First-principles data

| formula | symmetry | system | observed | theory | remark | result |
|---|---|---|---|---|---|---|
| ordered Hf0.75Zr0.25O2 | Amm2, #38 | +1% uniaxial strain along [001] | - | DFT-PBEsol | - | static dielectric constant 66.8 |
| AgHgSbS3 | Cc | on the lattice of AgHgAsS3 | - | HSE06@PBE | - | calculated smallest direct gap 2.174 eV |
| ZrWS4 | I-4, #82 | - | - | MACE-MPA-0 (machine-learned potential) | - | elastic constant C44 2.90 GPa; Poisson's ratio (Voigt–Reuss–Hill average) 0.413; isotropic aggregate VP 2.481 km s⁻¹; polycrystalline transverse sound velocity 0.957 km s⁻¹; Debye temperature from elastic wave velocities 108.1 K |
| NbLiO3 | C2/m, #12 | - | NbLiO3 (R3c): optical gap 3.7 eV (single crystal) | DFT (r2SCAN) | - | calculated band-gap energy 4.03 eV |
| Sr3FeIr2O9 | Cmcm | - | - | DFT (r2SCAN) | - | max. atomic spin moment ms 4.000 μB |
| TaTiGe2 | Pmm2, #25 | +1% biaxial strain in the (100) plane | - | DFT-PBEsol | - | electronic density of states near the Fermi level (within about 0.2 eV) 0.445 states/eV per atom; ⟨vF⟩ 5.784 10⁵ m/s; mean in-plane stress σ∥ (positive = tensile) 2.285 GPa |
| Sn2CoMnO6 | R3, #146 | - | - | DFT-PBE | not the ground state | magnetization M 0.80 Bohr magnetons per atom |
| Ti3SrBa2O9 | P4/mmm, #123 | -1.5% uniaxial strain along [100] | - | DFT-PBEsol | - | electron band mass 0.56 m0 |